Simulation summary

rhombohedral Co1 Fe1 O6 Ti2 in R3 by DFT-PBEsol (remark: doubtful: it includes the strain energy of another functional's geometry) -> heat of formation -2.2 eV/atom
tetragonal As2 O1 Sr4 (100) surface in I4/mmm, 4.8 Å film by DFT-PBEsol -> CBM depth below vacuum 2.0 eV
hexagonal As4 Mg1 Rh6 in P-6m2, Fe replacing Rh (4-fold site), 1 in 18 by DFT-PBEsol -> substitutional energy 0.7 eV
wurtzite MgO, under +2.25% of biaxial strain in the (0001) plane by DFT-PBE -> length of lattice vector a 3.386 Å, c lattice constant 4.854 Å